Calculated properties

When Cu2BaLi3Si2 (space group R-3m, No. 166) is calculated with r2SCAN+rVV10, the volume is 18.7 Å³ per atom. When K2PtBr4 (potassium bromoplatinite) (space group P4/mmm, No. 123) is calculated with r2SCAN+rVV10 with independent particles and HSE06's gap, where absorption reaches 1 per μm (remark: by direct transitions alone, 1.70 eV above the indirect gap), the photon energy at α = 1 × 10⁴ cm⁻¹ is 4.45 eV.